Simulation summary

[r2SCAN+rVV10] AlSb, point defect Er_Al: Bader charge of the Er atom (defect charge 0) = 1.61 e